Computed values

Formula & Symmetry & Case & Method & Remark & Result \\
\hline
bare α-Al2O3(1-102) & - & etch step PF3(g) → F (on 1 Al) + PF2 (on 2 Al and 1 O) (PF3 breaking its P-F bond), 1.22 nm² cell & r²SCAN+rVV10 & not checked against measurements; the path starts from an adduct; the saddle covers only a later part of the step; the saddle covers only part of the step & ΔE‡_rev 0.21 eV \\
tetragonal TiAl & P4/mmm & He_i migration & r2SCAN & not checked against measurements; run without spin, though r2SCAN would give the crystal moments & migration energy for three-dimensional diffusion excluding zero-point energy 0.29 eV; ZPE-corrected migration barrier for 3D diffusion 0.26 eV \\
InGaZnO4 & - & PKA on the O sublattice, layered Ga/Zn-ordered phase, axes b < a < c, first shell 1 Ga and 3 In, N = 182, 0 K, initial velocity along [-0.93 1 -0.13], 51° from the nearest neighbour bond, O atom 3.3 Å along the track at 0.7 Å impact parameter, one trajectory, recoil energy 20.6 eV & RPBE on r²SCAN geometries & not checked against measurements; may be off, as a trajectory didn't conserve energy well & maximum potential energy along the trajectory relative to the perfect crystal 15.35 eV \\
tetragonal ZrSiO4 & I4_1/amd & Y_Zr–Y_Zr center, charge -1, spin 1/2, about Cs symmetry, nucleus: O with 1 Si at 1.60 Å and 2 Zr at 2.15 to 2.30 Å, 2.65 Å from the atom with the most spin, mean of 2 alike & PBEsol on HSE06 geometries & the sign means little, as η is near 1 & ¹⁷O quadrupolar coupling constant C_Q 1.78 MHz \\
a single P adatom on Ni(100) & - & - & r²SCAN+rVV10 & this method missed its lab check on barriers & activation energy for adatom hopping along the easiest direction 1.304 eV \\
Si0.5Ge0.5(100)-(2×1), with one Cl on each dimer atom & - & etch step (*Si)2SiCl2 + HCl(g) → (*Si)SiCl3 + *SiH (HCl breaking the Si-Si back bond; once the site has reacted with 1 HCl), at the Si that starts bonded to Cl at 2.06, Cl at 2.07, Si at 2.36 and Si at 2.38 Å, whose 2.38 Å bond breaks, 1.22 nm² cell & HSE06-D3(BJ)//r²SCAN+rVV10 with a ωB97M-V cluster correction & not checked against measurements; includes the strain of a crowded layer; one random arrangement of the alloy; other bonds change too & reaction energy ΔE_r (product relative to isolated reactants) 0.84 eV \\
SiH3 adsorbed on Ru/Si-terminated CsCl-type RuSi(110) precovered with 8.2 CH3 per nm² & - & 0.97 nm² surface supercell & optB88-vdW//rev-vdW-DF2 & the same calculation in rev-vdW-DF2 missed its lab check on clean surfaces; the surface itself rearranges; the layer rearranges into a higher form than its reference, and a lower one may exist & formation energy referenced to gas-phase SiH4 and H2 -0.42 eV; shift in adsorption energy vs. the clean surface (positive if weaker) 0.78 eV \\
amorphous In-Zn oxide (In:Zn = 1:5) & - & O atom (neighbours Zn at 1.86 Å (which has 3 O), Zn at 1.95 Å (4 O), Zn at 2.14 Å (4 O), In at 2.17 Å (5 O); 2.46 Å from the defect) at an O vacancy (charge +2; the missing O was bonded to 1 In and 3 Zn; nearest metals Zn at 2.0 Å, Zn at 2.2 Å, Zn at 2.5 Å, In at 2.6 Å and In at 3.3 Å), 1 eV broadening, energy scale calibrated to ZnO's measured peak & r²SCAN with a full core hole & such values missed their lab check; a learned potential made the glass & E_onset (O K-edge, σ = 0.25 Mb) 531.73 eV; O K-edge XAS intensity-weighted average energy (IWAE, 528–548 eV) 538.54 eV; photon energy of the 1st of 3 absorption maxima at the oxygen K edge 533.2 eV; energy position of oxygen K-edge XANES peak 2 of 3 535.3 eV; O K-edge XANES peak position (peak 3 of 3) 538.1 eV \\
gaseous MgCl & - & name: magnesium monochloride & binary-encounter-Bethe (BEB) theory on G0W0 levels//ωB97X-D3(BJ) & not checked against measurements & total electron-impact ionization cross section Q_ion(8 eV) 0.00567 Å²; total electron-impact ionization cross section Q_ion(10 eV) 0.475 Å²; total electron-impact ionization cross section Q_ion(12 eV) 1.11 Å²; total electron-impact ionization cross section Q_ion(15 eV) 2.60 Å²; total electron-impact ionization cross section Q_ion(20 eV) 4.41 Å²; total electron-impact ionization cross section Q_ion(30 eV) 6.27 Å² \\
Si dangling bond (backed by two Si and one Ge) with added F near the interface of SiO2 on Si0.5Ge0.5(001) strained to Si & - & 0.8 Å deep in Si0.5Ge0.5, measured from interface 2 & r2SCAN & one site in one model; shallow levels aren't counted; a lower structure may be missing & stable charge from the valence band maximum to the conduction band minimum of Si0.5Ge0.5 0.00 e \\
hydroxylated monoclinic HfO2(-111), with 2.3 terminal OH and 2.3 bridging OH per nm² & - & reaction O-H* + O-SiH3* → (O)2SiH2* + H2 (later ligand exchange; following O-H* + SiH3(NiPr2) → O-SiH3* + HNiPr2; the grafted Si is bonded to two O of the surface), 1.31 nm² surface cell & r²SCAN+rVV10 & - & change in outward dipole moment per cell from the pre-reaction to the post-reaction surface (any gaseous product removed) 0.04 e Å \\
amorphous In-Ga oxide (In:Ga = 1:1) & - & O atom (bonded to 1 In and 3 Ga; 3.90 Å from the defect) at interstitial H (charge +1; as a hydroxyl; nearest metals Ga at 2.4 Å, In at 2.6 Å, In at 2.6 Å, In at 2.7 Å and In at 2.9 Å) & r2SCAN & such values missed their lab check; a learned potential made the glass & oxygen-17 quadrupolar coupling C_Q 3.40 MHz; EFG asymmetry parameter η 0.40 \\
oxygen interstitial close to the amorphous Hf0.5Zr0.5O2/amorphous SiO2 interface & - & 4.0 Å into amorphous Hf0.5Zr0.5O2 from interface 1, bonded to 3 Hf + 1 O at charge +2 and to 1 Hf + 1 Si at charge -2 & r2SCAN & one site in one model; includes a wider rearrangement of the stack; the defect moves or rebonds away from this site; not converged with the cell's size; its depth differs with its charge; the same calculation in HSE06 missed its lab check & effective correlation energy U_eff at charge state -1 -0.64 eV \\
diffusion of the pair of substitutional Zn and a vacancy on Ru sites along the Σ5 (310)[001] symmetric tilt grain boundary in CsCl-type RuAl & - & - & r2SCAN & not checked against measurements; a path might leave an antisite behind & diffusion barrier along [1-30] 4.43 eV; excess migration barrier over bulk for the easiest direction -0.52 eV; migration barrier in the easiest direction minus the bulk's, plus the segregation energy -1.89 eV \\
nitrided SiO2 on the polar faces of 4H-SiC & - & N atom (bonded to 1 H at 1.02 Å and 3 Si at 1.87 to 1.94 Å; bonded to the added H; 1.0 Å into the 4H-SiC from the interface at the C face (000-1) of 4H-SiC) at interstitial H (charge +1; at the interface at the C face (000-1) of 4H-SiC) in a stack & PBEsol ΔSCF on HSE06 geometries & atoms' shifts narrowly missed their lab check; one small model of the interface & N 1s binding energy shift with respect to the same atom without the defect 2.36 eV; initial-state component of the N 1s CLS vs. the same atom in the defect-free cell 2.20 eV; N 1s chemical shift due to final-state effects, relative to the same atom in the defect-free system 0.16 eV \\
ordered Hf0.5Zr0.5O2 & Pc & Al_Hf–Y_Hf center, polar orthorhombic phase, Hf and Zr in alternate (001) planes, charge -1, spin 1/2, about C1 symmetry, nucleus: Y with 7 O at 2.14 to 2.56 Å, part of the defect, 2.56 Å from the atom with the most spin & r²SCAN on HSE06 geometries & this charge is never the stable one; the isotropic part lacks core polarization & ⁸⁹Y Fermi contact coupling a_iso 0.30 MHz; axial component b of the ⁸⁹Y hyperfine tensor (where A∥ = a + 2b) -0.99 MHz \\
HfF4(100) & - & ligand transfer F* + TiCl4 → Cl* + TiFCl3, which hands Cl to a top Hf atom (originally bonded to 6 F; already with 1 Cl in place of as many F), 1.52 nm² cell & ωB97M-V//r²SCAN+rVV10 & not checked against measurements & energy of the most strongly bound state found relative to the separated reactants -1.11 eV; energy change from the most tightly bound state found to the separated products 1.37 eV \\
antiferrodistortive SrTiO3 & - & Au_Ti center, charge -2, spin 1/2, about C1 symmetry, nucleus: Sr with 11 O at 2.55 to 2.91 Å, 3.4 Å from the atom with the most spin & r²SCAN on HSE06 geometries & this charge is never the stable one; some of the distortion may be the host's own; the isotropic part lacks core polarization & isotropic ⁸⁷Sr hyperfine coupling constant 1.15 MHz; b(⁸⁷Sr) (hyperfine convention A∥ = a + 2b) -0.01 MHz \\
reaction Co(acac)2* → Co(CH3C(O)CHC(CH2)O)(acac)* + H* on Si-terminated CoSi2(111) precovered with 2.7 acac per nm² & - & 1.49 nm² cell, acac: acetylacetonate & harmonic transition-state theory on rev-vdW-DF2 & this method missed its lab check on clean surfaces' barriers; an adsorbed state may be short-lived; the barrier may be far too high, as the path may not begin at the reactant's lowest pose; the surface itself rearranges; the layer rearranges into a higher form than its reference, and a lower one may exist; the search may have missed a lower arrangement of the layer; may be too fast, as any rise to the separated fragments isn't counted & log10 k_fwd (s⁻¹) at 200 °C -6.3; log10 k_fwd (s⁻¹) at 300 °C -3.0; log10 k_fwd (s⁻¹) at 400 °C -0.7 \\
SiH3 at Si-terminated MoSi2(112) (tetragonal polymorph) precovered by 1.8 C6H6 per nm² & - & 1.65 nm² surface supercell & rev-vdW-DF2 & an adsorbed state may be short-lived & shortest bond between an Si atom of the adsorbate and an Si atom of the surface 2.36 Å; internal Si-H bond length of the adsorbate 1.50 Å \\
cubic Y2O3 & Ia-3 & F_O–F_O center, defect charge of 0 & r2SCAN & - & q_Bader(O) for one atom 5.5 Å from the defect center -1.46 e \\
Sb-doped GaN (P63mc, 6.25% of N sites substituted, 2.7×10²¹ cm⁻³) & - & periodically doped with neutral impurities, r2SCAN cell parameters from before doping, excluding SOC & HSE06 on r²SCAN geometries & not checked against measurements; the valence band edge is ill-defined & computed mean energy of the second-lowest Sb p level in the gap (above the valence band edge) 0.78 eV; computed bottom of the second-lowest Sb p level in the gap (above the valence band edge) 0.63 eV; computed top of the second-lowest Sb p level in the gap (above the valence band edge) 0.86 eV; filling of the second-lowest Sb p level in the gap 100 %; share on Sb of the second-lowest Sb p level in the gap 41 % \\
bare iridium (111) substrate & - & band of the symmetric C-H stretch of CH3 bonded to Al (one mode per cell) at the reacting site before the step Cl* + AlMe2* → AlMe2Cl (earlier: AlMe2Cl monomer dissociates at its bond to Cl), 1.0 nm² supercell & PBEsol & - & ⟨d⟩ of the stretching bonds 1.103 Å \\
zinc-blende AlSb & - & Ca_Al center & r²SCAN+rVV10 & - & Bader charge on Ca for defect charge state q = +1 1.40 e; Bader charge on Ca for defect charge state q = 0 1.38 e; Bader charge on Ca for defect charge state q = -1 1.37 e \\
otherwise clean Si(001)-2×1 & - & reaction SiHCl2* → SiHCl* + Cl* (decomposition of an adsorbed fragment; the group's Cl moves to a surface Si atom that is three or more bonds from its site, and its Si atom bonds to a surface Si atom that is two bonds from its site) at the two atoms of one dimer (Si-SiHCl2 and Si-H), 2.36 nm² cell & transition-state theory on r²SCAN+rVV10 & this method missed its lab check on barriers; a state with two lone dangling bonds may have a lower, spin-polarized form; the reference surface relaxed to a lower form & base-10 logarithm of the barrier-crossing rate constant in s⁻¹ at 400 °C 7.9; base-10 logarithm of the barrier-crossing rate constant in s⁻¹ at 600 °C 8.9; base-10 logarithm of the barrier-crossing rate constant in s⁻¹ at 800 °C 9.6; base-10 logarithm of the barrier-crossing rate constant in s⁻¹ at 1000 °C 10.0 \\
an O vacancy near the interface of amorphous Al2O3 on amorphous InGaZnO4 & - & 2.5 Å into the amorphous InGaZnO4 from interface 2 & HSE06 & one site in one model; one charge is only metastable; the glass itself may hold the carrier; the defect moves or rebonds away from this site; a lower state of another sort isn't counted; a lower structure may be missing; this method missed its lab check & +2/0 CTL referenced to the VBM of amorphous InGaZnO4 2.90 eV \\
amorphous Ga-Zn oxide (Ga:Zn = 2:1) & - & Zn atom (bonded to 4 O at 1.89 to 2.41 Å), defect-free, quenched sample 7 & r²SCAN with semicore states & such values missed their lab check; a learned potential made the glass & C_Q(⁶⁷Zn) 36.8 MHz \\
hydroxylated hexagonal La2O3(0001), with 10.0 OH per nm² & - & Cl atom (in Cl3Zr; bonded to Zr, and to La of the surface; accepting 2 H bonds from O; one of 2 alike) of the adsorbed product of the step O-H* + ZrCl4 → O-ZrCl3* + HCl, coverage 0.83 per nm² & r²SCAN ΔSCF on r²SCAN+rVV10 geometries & its lab check passed, but had no case like this; one of several forms of this termination; the surface is metastable, as it has a lower form; the product may have lower forms; a little less sure, as it converged slowly & Cl 2p3/2 core ionization energy (relative to the vacuum level of the surface with no adsorbate, calibrated using one experimental peak) 202.25 eV \\
substitutional In on the Si site near the a-SiO2/a-InGaZnO4 interface, model 2 & - & 0.3 Å into the amorphous SiO2 from interface 1, at a site bonded to 4 O, Fermi level at the VBM of amorphous InGaZnO4, against tetragonal In and Si & HSE06 & one site in one model; includes a wider rearrangement of the stack; not converged with the cell's size; a hybrid's energy for a metal is a doubtful reference; not checked against measurements & defect formation energy in charge state +1 5.99 eV \\
reaction SiH* → H* + Si* on Si-terminated Mo3Si(110) precovered with 4.4 Cl per nm² & - & 1.35 nm² surface supercell & harmonic transition-state theory on r²SCAN+rVV10//rev-vdW-DF2 & the same calculation in rev-vdW-DF2 missed its lab check on clean surfaces' barriers & log10 k_fwd (s⁻¹) at 200 °C 8.1; log10 k_fwd (s⁻¹) at 300 °C 9.1; log10 k_fwd (s⁻¹) at 400 °C 9.7; log10 of the site-normalized backward rate constant in s⁻¹ at unit coverages, 300 °C 11.3 \\
C on Hf's site near the interface of monoclinic HfO2(001) on amorphous SiO2 & - & depth 0.4 Å into m-HfO2 measured from interface 2, 7 O neighbours & HSE06 & one site in one model; includes a wider rearrangement of the stack; its depth differs with its charge; this method missed its lab check & effective correlation energy U_eff at charge state -1 -1.92 eV \\
Si vacancy defect near the (001) Si/Si2N2O interface & - & 2.1 Å on the Si side of interface 2, site bonded to 4 Si atoms & HSE06 & one site in one model; one charge is only metastable; this method missed its lab check & vertical (Franck–Condon) transition level from charge state 0 to -1, above E_V of Si 1.34 eV; energy gained by relaxing the defect in charge state -1 from the geometry of charge state 0 0.20 eV; vertical (Franck–Condon) transition level from charge state -1 to 0, above E_V of Si 0.86 eV; energy gained by relaxing the defect in charge state 0 from the geometry of charge state -1 0.28 eV; mass-weighted distortion ΔQ (0/-1) 2.9 amu^½ Å \\